With DFT (r2SCAN), we obtain for Ag2Bi [Fd-3m] a g(EF) of 0.29 per eV per atom. With DFT (r2SCAN), we obtain for Y₃SmCe₂N₆ [C2/m] a volume of 15.4 Å³/atom. With DFT (r2SCAN), we obtain for PtFe₃O [Pm3̄m] a ΔHf of -0.41 eV atom⁻¹. Calculations on IrZr₂Ge [P2₁/m] with DFT (r2SCAN) yield a ρλ along the worst axis of 17.0 ×10⁻¹⁶ Ω m². Calculations on PdRh3Se8 [C2/m] with r²SCAN+rVV10 yield a shortest Rh–Se bond length of 2.47 Å and a shortest Pd–Se bond length of 2.51 Å. Calculations on Sn₃AlPd₄Y₂ [P4̄m2] with DFT (r2SCAN) yield an interband contribution to ε2 at 3 eV of 8.4 and an interband contribution to ε2 at 5 eV of 6.2. Calculations on Cu15Ga4Si [P4/mmm] with DFT (r2SCAN) yield a g(EF) of 0.26 per eV per atom. With r²SCAN+rVV10, we obtain for C10H18O4S2 [P21/c] a number of electrons in occupied 3p states per S atom of 1.9 and a centre of gravity of the occupied S 3p states with respect to the top of the valence band of -6.60 eV. With r²SCAN+U+rVV10, we obtain for Ga₂NiCl₈ [C2/c] a G of 8.0 GPa, a Young's modulus of elasticity of 20.1 GPa, a Poisson coefficient of 0.26, a crystal density of 2.97 g cm⁻³, a K of 12.2 GPa and a universal elastic anisotropy index of 2.1. Calculations on Pd₃NiAs₈ [R3̄] with DFT (r2SCAN) yield a reflectivity (450 nm) of 60 %, a reflectivity (550 nm) of 59 %, a reflectivity (633 nm) of 57 % and a reflectivity (650 nm) of 57 %. With DFT (r2SCAN), we obtain for InNi₂Tm₂ [Cmmm] a principal component of the electric field gradient at the nickel site of 5.70 ×10²¹ V/m², a Ni-site field-gradient asymmetry parameter of 0.58, an absolute value of the nuclear quadrupole coupling constant of nickel of 22.3 MHz, a max. NQR freq. (Ni) of 11.8 MHz, a principal component of the electric field gradient at the indium site of -13.9 ×10²¹ V/m² and an In-site field-gradient asymmetry parameter of 0.23. Calculations on 2H-Ni₇La₂ with DFT (r2SCAN) yield a CIE 1976 lightness of 81, a CIE a* of 0.00, a yellowness (b*) of 4 and a CIELAB chroma of 4.